First-principles data

TiO2 in the rutile structure with Ti partially replaced by In and Sb (4 and 4, respectively, in 8 formula units) (most stable of the configurations tested, unstressed P-421m structure) was studied in r²SCAN+rVV10 (remark: not checked against measurements), where its mean bond length of In equals 2.143 Å, its shortest bond of In equals 2.095 Å, its effective coordination number of In equals 5.9, its largest displacement of In from its ideal site equals 0.02 Å, its mean bond length of Sb equals 1.992 Å and its shortest bond of Sb equals 1.958 Å.

the 180° domain wall on (10-10) in wurtzite InN (the zigzag inversion boundary IDB*, at +2% biaxial strain across the polar axis) was studied in r²SCAN+rVV10 (remark: one structure has almost no gap), where its mean bond length of In (inside a domain) equals 2.176 Å, its mean bond length of In (at the wall) equals 2.175 Å and its mean bond length of In (at the moving wall's transition state) equals 2.206 Å.

the 180° domain wall on (10-10) in wurtzite Al0.250In0.750N (the zigzag inversion boundary IDB*, one random arrangement of 216 sites) was studied in r²SCAN+rVV10, where its mean bond length of In (inside a domain) equals 2.150 Å, its mean bond length of Al (inside a domain) equals 1.925 Å, its mean bond length of In (at the wall) equals 2.146 Å and its mean bond length of Al (at the wall) equals 1.917 Å.